Calculated properties

Q: What does HSE06 on r2SCAN+rVV10 geometries give for antipolar orthorhombic (Pbca) ZrO2 with Ge on 6.25% of the cation sites, with the dopants filling adjacent cation planes in turn, normal to the polar phase's c axis (relaxed lattice, Zr30Ge2O64 simulation cell) (remark: not checked against measurements)?
A: The energy above the polar orthorhombic phase (Pca2_1) is 37.8 meV per formula unit.

Q: What does GGA-PBEsol give for P42/nmc tetragonal ZrO2, In on 12.5% of cation sites, compensating O vacancies on 3.12% of O sites (relaxed lattice parameters and positions (zero stress), one Zr28In4O62 SQS, no configurational averaging) (remark: the same calculation in r2SCAN+rVV10 missed its lab check)?
A: The energy above the polar orthorhombic phase (Pca2_1) is -8.7 meV per formula unit.